Computed values

CCSD(T)//PBE0-D3(BJ) run on gas-phase reaction SbH2(OtBu) → SbH2(OH) + Me2C=CH2 (remark: not checked against measurements) finished: reaction enthalpy ΔHr at T = 298 K = 61.4 kJ mol⁻¹
transition-state theory on r²SCAN+rVV10 run on a-Al₂O₃ (7.2 OH/nm²), MoOCl4 adsorbed on a full inhibitor layer of ethanol (bound by EtOH + OH* → C2H5O* + H2O; 5.4 per nm²), less one molecule per cell,, 1.11 nm² periodic slab, gas held at 10 Pa (remark: not checked against measurements; one patch of a glass that a learned potential made; the slab has a lower form; with estimated vibrations) finished: log10 θ_mol,eq (fractional, non-reactive) at 400 °C = -7.2
ωB97M-V//r²SCAN+rVV10 run on β-Si₃N₄(0001) with surface group densities of 6.0 nm⁻² (OH) and 6.0 nm⁻² (NH), tricarbonyl(trimethylenemethane)ruthenium adsorbed on a full inhibitor layer of (dimethylamino)trimethylsilane (bound by SiMe3(NMe2) + H* → SiC3H9* + C2H7N; 2.0 per nm²), 1.50 nm² of surface per supercell (remark: not checked against measurements; the slab has a lower form) finished: non-dissociative adsorption energy (negative if bound) = -0.48 eV
r²SCAN on r²SCAN+rVV10 geometries run on bare a-InGaZnO₄ surface, reacted AlEt3 (split into C4H10Al (on O) and C2H5 (on Ga)), coverage 0.86 × 10¹⁴ cm⁻² (remark: one small patch, and a learned potential made the glass; other products may be lower) finished: adsorbate-induced vacuum level shift relative to the adsorbate-free surface = -0.49 eV
r²SCAN run on hexagonal Hf₄Al₃ (P6/mmm, No. 191), after r2SCAN structural relaxation finished: average Fermi velocity = 5.50 ×10⁵ m/s
transition-state theory on r²SCAN+rVV10 run on bare Ru(0001) slab, reaction RuO4 → RuO3* + O* at a full inhibitor layer of thiophene (bound by thiophene → C4H4S*; 2.5 per nm²), 1.57 nm² periodic slab, gas held at 10 Pa (remark: not checked against measurements; an unconfirmed saddle; other bonds change too; with estimated vibrations) finished: log10(net TOF / s⁻¹) at 150 °C, without competing reactions = 4.3, log10(net TOF / s⁻¹) at 250 °C, without competing reactions = 4.2, log10(net TOF / s⁻¹) at 350 °C, without competing reactions = 4.0
transition-state theory on rev-vdW-DF2//r²SCAN+rVV10 run on a-SiO₂ (4.1 OH/nm²), reaction O-H* + acetone → O-(acetone·H)*, 1.45 nm² periodic slab, gas held at 10 Pa (remark: this method missed its lab check on sticking probabilities; one patch of a glass that a learned potential made; the slab has a lower form) finished: Arrhenius activation energy for reaction from the adsorbed state (250 °C) = 1.27 eV, log10 of the first-order rate constant for reaction of the adsorbed species, in s⁻¹, at 250 °C = -0.5, log10(k_−1/s⁻¹) for the reverse step at 250 °C = 7.5, log10 of the forward rate per site in s⁻¹ at 250 °C, ignoring the reverse reaction = -3.5
LAK on r²SCAN geometries run on In-Ga-Zn oxide (amorphous, 5:1:3 metal atomic ratio), O atom (bonded to 3 In at 2.06 to 2.17 Å), pristine structure from quench run 1 (remark: such values missed their lab check; a learned potential made the glass; the sign means little, as η is near 1) finished: ¹⁷O QCC (C_Q) = 3.13 MHz
PBEsol on r²SCAN geometries run on an extra Rh atom in amorphous Ru80P20, relaxed from the largest voids, mean over sites (remark: the same calculation in r2SCAN missed its lab check; a learned potential made the glass; some hops don't start from their lowest state; other atoms move most in some hops; some hops end in hardly any well; single hops understate the barrier to diffusion) finished: activation energy of the lowest-barrier elementary jump = 1.17 eV
r²SCAN with semicore states run on In-Ga-Zn oxide (amorphous, 5:1:6 metal atomic ratio), O atom (bonded to 2 In and 2 Zn at 1.88 to 2.20 Å), pristine structure from quench run 1 (remark: such values missed their lab check; a learned potential made the glass; the sign means little, as η is near 1) finished: ¹⁷O QCC (C_Q) = 2.00 MHz
CCSD(T)//ωB97X-D3(BJ) run on electron-induced cleavage of a free WF₃(OH) molecule into neutral WF₃, the OH⁺ fragment ion and 2 outgoing electrons (remark: not checked against measurements; a ground state's spin is unsure) finished: thermodynamic threshold energy at 0 K = 17.52 eV
ωB97X-D3(BJ) run on gaseous CH2FCH2F⁺, doublet, cation of: 1,2-difluoroethane finished: Hirshfeld charge on each F atom = 0.06 e, net Hirshfeld charge on each CH₂ fragment = 0.44 e, Hirshfeld ρs per F atom = 0.14, Hirshfeld Nα − Nβ for each CH₂ group = 0.36
DFT-LDA run on Zn-Ta co-doped wurtzite GaN with 16.7% Zn and 8.33% Ta on the cation sites, stress-free, Ga₃₆Zn₈Ta₄N₄₈ SQS supercell, one configuration, monodomain (remark: the same calculation in r2SCAN+rVV10 missed its lab check) finished: piezo coefficient d33 = 3.9 pm/V, piezo coefficient d31 = -1.8 pm/V, piezo coefficient d15 = -3.2 pm/V, d33,f with in-plane substrate clamping, along c = 2.74 pm/V
r²SCAN run on near-interface Si vacancy in HfO₂/Si(001), Si side of interface 1 (upper Si(001) face adjoining HfO₂), depth 3.1 Å, site with 4 Si neighbors (remark: one site in one model; one charge is only metastable; the same calculation in HSE06 missed its lab check) finished: Fermi energy relative to the Si VBM at which charge states -1 and -2 are equally stable = 0.78 eV
r²SCAN run on amorphous Ga-Zn-O with Ga:Zn = 1:1, Zn atom (bonded to 4 O; 3.39 Å from the defect) at an O vacancy holding one H (charge -1; as H on metal; the missing O was bonded to 3 Ga; nearest metals Ga at 1.8 Å, Ga at 1.9 Å, Ga at 2.3 Å, Zn at 3.1 Å and Zn at 3.2 Å) (remark: not checked against measurements; a learned potential made the glass; metals trap two of the electrons, and in HSE06 such forms are almost never as stable as charge +1; without the cell's charged background, about 0.2 eV higher per unit of positive charge; with the core hole its sign may differ) finished: initial-state ΔBE(Zn 1s) vs. the Zn mean in the defect-free film = -0.22 eV, defect-induced initial-state shift in the Zn 1s binding energy of the same atom = -0.16 eV
B2GP-PLYP-D3(BJ)//ωB97X-D3(BJ) run on the gas-phase dissociative electron attachment e⁻ + Mo(NtBu)Br → Mo(NtBu) + Br⁻ (remark: not checked against measurements; a ground state's spin is unsure; spin-contaminated) finished: thermodynamic threshold energy at 0 K = 1.24 eV
RPBE run on hexagonal Co (P6₃/mmc, No. 194), Bᵢ diffusion, ferromagnetic, at the highest saddle for diffusion within the (001) plane, B next to 6 Co finished: q_Bader(B) = -0.14 e, boron atomic volume V from Bader partitioning = 7.0 Å³, μ(B) = 0.12 μB, change in total magnetic moment relative to the perfect crystal = -1.9 μB
r²SCAN-D4//ωB97X-D3(BJ) run on gas-phase DEA reaction e⁻ + CaH → Ca + H⁻ (remark: not checked against measurements) finished: thermodynamic threshold energy at 0 K = 1.38 eV
PBEsol + Boltzmann transport with a constant mean free path run on tetragonal SrPd₂Si₂ (I4/mmm, No. 139), after r2SCAN structural relaxation (remark: not checked against measurements) finished: three-axis average of the transverse orbital MR at a field-mean free path product of 100 T nm = 1.3 %, three-axis average of the transverse orbital MR at a field-mean free path product of 1000 T nm = 34 %, three-axis-averaged longitudinal orbital magnetoresistance at Bλ = 100 T·nm = 0.75 %, three-axis-averaged longitudinal orbital magnetoresistance at Bλ = 1000 T·nm = 17 %
DLPNO-CCSD(T)/CBS//B3LYP-D4 plus ωB97M-V/SMD solvation with no outer waters and a literature proton hydration energy run on dissociation of aqueous C₃H₁₁N₂⁺ into H⁺ and C₃H₁₀N₂, ligand, in any protonation state: 1,3-diaminopropane (remark: the same calculation in ωB97M-V/SMD missed its lab check; the method's mean absolute error on like measurements is 3.2 log units) finished: pKa (25 °C) = 11.0
transition-state theory on rev-vdW-DF2//r²SCAN+rVV10 run on a-HfO₂ (6.7 OH/nm²), reaction C6H12BO3* + H* → C6H13BO3 at a full inhibitor layer of pinacolborane (bound by HBpin + H* → BC6H12O2* + H2; 3.3 per nm²), 1.19 nm² of surface per supercell (remark: r2SCAN+rVV10 missed its lab check on layers' densities and losses; one patch of a glass that a learned potential made; the loss may only thin the layer) finished: log10(net TOF / s⁻¹) at 150 °C, without competing reactions = -4.3, log10(net TOF / s⁻¹) at 250 °C, without competing reactions = 0.0, log10(net TOF / s⁻¹) at 350 °C, without competing reactions = 2.9, log10(net TOF / s⁻¹) at 450 °C, without competing reactions = 4.8
r²SCAN run on In-Ga-Zn oxide (amorphous, 2:1:3 metal atomic ratio), O atom (bonded to 2 In and 2 Zn; 2.96 Å from the defect) at an O vacancy holding two H (charge 0; as two H on metals; the missing O was bonded to 1 In, 1 Ga and 2 Zn; nearest metals Ga at 1.9 Å, Zn at 2.1 Å, Zn at 2.1 Å, In at 2.4 Å and Zn at 3.3 Å) (remark: such values missed their lab check; a learned potential made the glass) finished: ¹⁷O QCC (C_Q) = 5.58 MHz, EFG asymmetry parameter η = 0.14
GGA-PBEsol run on monoclinic ordered Hf₀.₅Zr₀.₅O₂ (Pc, No. 7), interstitial Ag atom (Agᵢ), ordered alloy, lowest-energy configuration along the migration path (remark: a rival form or path lies close; the supercell may bias an open shell's anisotropy; not checked against measurements) finished: algebraically smallest eigenvalue of Pij, the elastic dipole tensor, in the +2 charge state with EF at the valence-band edge (positive if the crystal expands) = 17.9 eV, intermediate principal value of the elastic dipole tensor (positive = expansive) for charge state +2, Fermi level at the VBM = 20.5 eV, maximum eigenvalue of the elastic dipole tensor Pij for q = +2 and EF = E_VBM (positive = expansive) = 28.7 eV
r²SCAN-D4/SMD//B3LYP-D4 run on wet-chemical scission of the organosilicate low-k model compound Si(CH₃)(OH)₂–OSiH₃ at its Si–O bond by OH⁻ plus N(CH₃)₄⁺ in aqueous medium, extra explicit H2O: 3, etchant: 1 mol/L, preassociated, mechanism: associative (remark: this method missed its lab check) finished: largest free energy barrier at 25 °C measured from the reactants or any preceding minimum = 62.6 kJ mol⁻¹, log10 of the Eyring rate constant per bond (s⁻¹) at 25 °C and 1 M preassociated etchant = 1.8